First-principles data

Formula & Case & Method & Remark & Result \\
\hline
Ga dangling bond (backed by three N) with Si in place of the Ga near the interface of Si3N4 on the polar faces of GaN & 0.6 Å into the GaN from its (0001) gallium-face interface with Si₃N₄ (interface 1) & DFT-HSE06 & one site in one model; the defect moves or rebonds away from this site; a nearby site is lower; its depth differs with its charge; this method missed its lab check & (+2/+1) charge transition level above the VBM of GaN 1.99 eV \\
Ga dangling bond (backed by three N) with added H near the interface of SiO2 on GaN(1-100) & d_int = 0.6 Å (in GaN, from interface #1) & HISS & one site in one model; a metastable level in HSE06; a lower structure may be missing; the passivant doesn't stay bonded at the defect; the defect moves or rebonds away from this site; the same calculation in HSE06 missed its lab check & (+2/+1) charge transition level above the VBM of GaN 2.77 eV; (+1/0) charge transition level above the VBM of GaN 1.57 eV \\
Ga vacancy near the interface of Al2O3 on GaN(0001) & 1.6 Å into GaN from interface 2, N-polarity (0001̄) face of GaN touching Al₂O₃, 4 bonds to N & HISS & one site in one model; the defect moves or rebonds away from this site; the same calculation in HSE06 missed its lab check & (+3/+2) charge transition level above the VBM of GaN 1.30 eV; (+2/-1) charge transition level above the VBM of GaN 1.70 eV \\
N dangling bond (backed by three Ga) with S in place of the N near the interface of Al2SiO5 on GaN(0001) & 1.2 Å into the GaN from its (0001̄) nitrogen-face interface with Al₂SiO₅ (interface 2) & TASK & one site in one model; one charge is only metastable; the same calculation in HSE06 missed its lab check & (+2/+1) charge transition level above the VBM of GaN -1.14 eV \\
interface-adjacent H interstitial at the coherent Al₀.₅Ga₀.₅N/GaN(0001) heterointerface & 2.4 Å into the Al0.5Ga0.5N from interface 1, the Ga face, (0001), of GaN against Al0.5Ga0.5N, bonded to 1 N at charge +1, bonded to 2 Al + 1 Ga at charge -1 & DFT-r2SCAN & one site in one model; a metastable level in HSE06; the same calculation in HSE06 missed its lab check & (0/-1) charge transition level above the VBM of GaN 1.39 eV \\
an O vacancy near the interface of HfO2 on GaN(0001) & 2.5 Å into the amorphous HfO2 from interface 1, the Ga face, (0001), of GaN against HfO2, at a site bonded to 3 Hf & DFT-r2SCAN & one site in one model; one charge is only metastable; a lower structure may be missing; the same calculation in HSE06 missed its lab check & (+2/+1) charge transition level above the VBM of GaN 3.21 eV \\
interface-adjacent H interstitial at the coherent Al₀.₂₅Ga₀.₇₅N/GaN(0001) heterointerface & 0.1 Å into the Al0.25Ga0.75N from interface 2, the N face, (000-1), of GaN against Al0.25Ga0.75N, bonded to 1 Ga + 1 N at charge +1, bonded to 1 Al + 2 Ga at charge -1 & HISS & one site in one model; its depth differs with its charge; the same calculation in HSE06 missed its lab check & (+1/-1) charge transition level above the VBM of GaN 3.22 eV \\